Simulation summary

Formula & Symmetry & System & Theory & Result & experiment \\
\hline
Al4N2PAs & I-42m, #121 & - & WC & density of states within about 0.4 eV of the Fermi level 0.179 states/eV per atom & - \\
Sn4CO & P2/m & - & DFT-PBEsol & mean distance from the Sn site to its 3 nearest neighbours 2.425 Å & - \\
GeSiC2 & P-4m2 & +1.2% biaxial strain in the (001) plane & TM & calculated band gap 1.5 eV & - \\
SiC (silicon carbide) & P63/mmc, #194 & - & DFT (LDA) & energy of formation 0.5 eV/atom & SiC (phase not stated): formation enthalpy -15.2 kcal/mol \\
β-WB & Cmcm & -1.2% uniaxial strain along [010] & DFT-PBEsol & lowest optical phonon at the zone centre (negative if imaginary) 159.7 cm⁻¹ & - \\
MoRh6Ga & P4/mmm, #123 & - & DFT-HSE06 & calculated band gap 0.0 eV & - \\
Al3BPAsSb2 & Amm2, #38 & - & r2SCAN+D3(BJ) & volume 23 Å³/atom & - \\
GeAs2Te4 & R-3m, #166 & - & DFT-HSE06 & calculated band gap 0.5 eV & - \\
GeS2 (germanium disulfide) & I-42d, #122 & +2.4% uniaxial strain along [110] & MACE-MPA-0 (machine-learned potential) & energy relative to the unstrained cell 0.954 meV/atom; uniaxial stress, positive in tension 0.507 GPa & - \\
GeSi8C & R3m & - & BEEF-vdW & volume 19 Å³/atom & - \\
Cs2MoOBr5 & I4mm, #107 & +1.5% biaxial strain in the (001) plane & DFT-PBEsol & largest spin moment on one atom 0.437 μB; energy relative to the unstrained cell 0.653 meV/atom; mean in-plane stress, positive in tension 0.203 GPa & - \\
LaBiIn2O6 & Imm2, #44 & - & RS-DDH+SOC & calculated smallest direct gap 4.029 eV & - \\
Cd2MgZn3Te6 & P1, #1 & - & TASK & mean electron mass 0.16 m_e & - \\
TaPt2 & I4/mmm, #139 & - & MACE-MPA-0 (machine-learned potential) & lowest optical phonon at the zone centre (negative if imaginary) 114.4 cm⁻¹ & - \\
Cd3Zn2Te5 & I-4m2, #119 & - & DFT-PBEsol & hole mass (harmonic mean over directions) 0.155 m_e; shear modulus (Hill average) 17.14 GPa; Young's modulus (Hill average) 45.57 GPa; elastic constant C11 71.52 GPa; elastic constant C12 24.17 GPa & - \\
PdNiSn4 & P4/mmm, #123 & - & DFT-PBEsol & resistivity times mean free path, ρλ (in the basal plane) 11.89 10⁻¹⁶ Ω m²; resistivity times mean free path, ρλ (along c) 12.21 10⁻¹⁶ Ω m²; Poisson's ratio (Hill average) 0.374; longitudinal speed of sound in a polycrystal 3.893 km/s; transverse speed of sound in a polycrystal 1.746 km/s; elastic Debye temperature 212.1 K & - \\